First-principles data

the elementary step CH<sub>3</sub>N* + * → CH<sub>3</sub>* + N* on Rh(111) was studied in harmonic transition-state theory on optB88-vdW//rev-vdW-DF2 (remark: the same calculation in rev-vdW-DF2 missed its lab check on barriers), where its log10(k<sub>f</sub>/s⁻¹) at 200 °C equals -3.5, its log10(k<sub>f</sub>/s⁻¹) at 300 °C equals -0.5, its log10(k<sub>f</sub>/s⁻¹) at 400 °C equals 1.5 and its log10 of the backward rate constant in site⁻¹ s⁻¹ at 300 °C and unit coverages equals 2.4.